Simulation summary

With r2SCAN meta-GGA, we obtain for Zr6Co2N (203) (No. 12) an E_surf of 1.86 J m-2.
Calculations on the (101) surface of ScFeB2 (Pnma) (no spin) with r2SCAN meta-GGA yield an E_surf of 2.32 J m-2.
With r2SCAN meta-GGA, we obtain for CsCd4As3 (No. 123) a compression modulus of 30 GPa.
Calculations on CaAl4S7 (No. 31) with r2SCAN meta-GGA yield a compression modulus of 22 GPa.
Calculations on chalcopyrite cadmium tin diarsenide with r2SCAN+rVV10 yield an enthalpy of formation of -0.18 eV per atom. Measurements on it find a formation enthalpy of -60.7 kJ/mol.
With r2SCAN meta-GGA, we obtain for Fe3Co3Ga2 (Pmmm) a V/N of 11.7 A^3/atom.
Calculations on Ti2CuSb3 (001) (No. 115) with r2SCAN meta-GGA yield a r2SCAN molecular adsorption energy of H2O of -0.27 eV.
With r2SCAN+rVV10, we obtain for Mg3Te2Se (No. 9) a magnetization M of 0.00 Bohr magnetons per atom.
Calculations on the neutral O vacancy (VO) in MgGeTeO6 (No. 102) with r2SCAN+rVV10 yield a ΔM_tot per vacancy of 0.00 μB.
With r2SCAN+rVV10, we obtain for Ga2SnTe (112) (No. 122) an E_surf of 0.70 J m-2.
With r2SCAN meta-GGA, we obtain for orthorhombic CaVO3 (No. 62) a maximum atomic magnetic moment μ_max of 0.82 μB, a Js of 0.22 T, an absolute DOS spin polarization at EF of 100 % and an energy by which FM order is favored over the best competing order of 5 meV per magnetic atom.
Calculations on Sr2SnS4 (No. 40) with HSE06 hybrid DFT yield a computed bandgap energy of 3.59 eV.